Simulation summary

diamond cubic Si (Fd-3m), interstitial Nb, in its lowest form at each charge
functional: DD-r2SCAN
remark: the spin is unsure
transition level above valence band (+2/+1): 0.19 eV
pressure coefficient of the transition level's height above the valence band (+2/+1): -15 meV/GPa
pressure coefficient of the transition level's depth below the conduction band (+2/+1): -2 meV/GPa
measured: Si (Fd-3m): defect level above the valence band = 0.18 eV (single crystal, for Nb, double donor, interstitial, DLTS)

cubic carbon (Fd-3m, cubic), Li<sub>C</sub>, in its lowest form at each charge
functional: r²SCAN
remark: the spin is unsure
transition level above valence band (0/-1): 1.89 eV
pressure coefficient of the transition level's height above the valence band (0/-1): -2 meV/GPa
pressure coefficient of the transition level's depth below the conduction band (0/-1): 7 meV/GPa

monoclinic hafnium oxide (P2<sub>1</sub>/c, monoclinic), V<sub>O</sub>-V<sub>O</sub> pair, in its lowest form at each charge
functional: HSE06
remark: the pair may not be bound; its two charges lie on unlike sites or axes; not checked against measurements
transition level above valence band (+3/+2): 3.46 eV
pressure coefficient of the transition level's height above the valence band (+3/+2): -4 meV/GPa
pressure coefficient of the transition level's depth below the conduction band (+3/+2): 4 meV/GPa

zinc oxide, Ca<sub>Zn</sub>
functional: DD-RSH-CAM
remark: a charge may not be stable; the host's gap may be too wide
transition level above valence band (+2/0): 0.07 eV
transition level below conduction band (+2/0): 3.87 eV

gallium nitride, Na<sub>Ga</sub>, in its lowest form at each charge
functional: HSE06
remark: not checked against measurements
transition level above valence band (0/-1): 0.89 eV
pressure coefficient of the transition level's height above the valence band (0/-1): -3 meV/GPa
pressure coefficient of the transition level's depth below the conduction band (0/-1): 41 meV/GPa

hexagonal lanthanum oxide (P-3m1, trigonal), Y<sub>La</sub>
functional: r2SCAN with HSE06 band edges
remark: r2SCAN misplaces the host's 4f levels; the carriers may be the host's own; a charge may not be stable; less sure for a partly filled d or f shell; the host's gap may be too narrow; the carriers probably lie mostly on the host's atoms
transition level above valence band (+2/0): 0.82 eV
transition level below conduction band (+2/0): 4.47 eV

interstitial Li in amorphous Si<sub>4</sub>O<sub>5</sub>N<sub>2</sub>, mean over cells' lowest sites
functional: HSE06 on r2SCAN geometries
remark: not checked against measurements; a learned potential made the glass; charge or spin leaves the guest in some cells
transition level above valence band (+1/0): 3.44 eV

Ge4Se3S (P-1), interstitial Cu, an ordered alloy
functional: HSE06 + a hydrogenic model with r2SCAN's band mass
remark: a lower state may be missing; less sure for a partly filled d or f shell; this method missed its lab check
transition level above valence band (+1/0): 1.45 eV
transition level below conduction band (+1/0): 0.01 eV